DFT results

gaseous Cu(OH)(Me-amd)⁺, triplet, cation of: (N,N'-dimethylacetamidinato)(hydroxo)copper | ωB97X-D3(BJ) (remark: a ground state's spin is unsure) | zero point energy (ZPE): 3.906 eV
gaseous Te(SiH3)⁺, triplet, cation of: (silyl)tellurium | ωB97X-D3(BJ) | zero point energy (ZPE): 0.676 eV | harmonic frequency of the softest vibrational mode: 298 cm-1 | highest ν$_{harm}$: 2327 cm-1